| compound | symmetry | system | theory | remark | result |
|---|---|---|---|---|---|
| bare tetragonal W2N(001), of the β-Mo2N type | - | reaction RuO4 → RuO3* + O*, lateral cell area: 1.46 nm² | optB88-vdW//r²SCAN+rVV10 | r2SCAN+rVV10 missed its lab check on barriers; a higher saddle may lie on the way; its electronic state is in doubt; other bonds change too; the saddle may be that of another motion; the slab has a lower form | reaction barrier from the adsorbed state 0.88 eV; transition-state energy relative to the separated reactants -9.37 eV |
| insertion GeH₄(g) + SiCl₂(g) → GeH₃SiHCl₂(g) | - | - | ωB97M-V//ωB97X-D3(BJ) | this method missed its lab check on activation energies | enthalpy of the singlet transition state relative to the separated reactants at 298 K 91.0 kJ/mol |
| Zr₅Sb₃Se | #193 | r2SCAN-relaxed structure | r²SCAN | - | ρλ along the a axis at constant λ 25.4 ×10⁻¹⁶ Ω m²; resistivity–mean free path product for transport along c, constant-λ approximation 14.0 ×10⁻¹⁶ Ω m²; product of bulk resistivity and electron mean free path ρ0λ (constant λ, conductivity averaged over directions) 20.0 ×10⁻¹⁶ Ω m² |
| amorphous mixed oxide of indium, gallium and zinc in the atomic proportions 2:1:2 | - | O atom (bonded to 1 Ga and 3 Zn at 1.90 to 2.08 Å), quenched structure 1, no defects | LAK on r²SCAN geometries | such values missed their lab check; a learned potential made the glass | ¹⁷O quadrupole coupling C_Q (eQV_zz/h) -2.37 MHz |